Simulation summary

LaCH (C2/m) by r2SCAN → states at the Fermi level 0.30 per eV per atom
parawollastonite-type CdSiO₃ by r2SCAN with spin–orbit coupling → valence spin splitting 0.00 meV, valence spin splitting coefficient α 0.00 eV Å, conduction spin splitting 0.00 meV, conduction spin splitting coefficient α 0.00 eV Å
PaHSeI (R3m) by r2SCAN+rVV10 → mean Bader basin volume (Pa) 19.8 Å³, mean Bader basin volume (H) 6.8 Å³, mean Bader basin volume (Se) 33.2 Å³, mean Bader basin volume (I) 38.9 Å³
Pb₃(B₃O₇)(NO₃) (Pnma, no. 62) by r2SCAN → mean Bader charge (Pb) 1.44 e, mean Bader charge (B) 2.43 e, mean Bader charge (N) 0.86 e, mean Bader charge (O) -1.25 e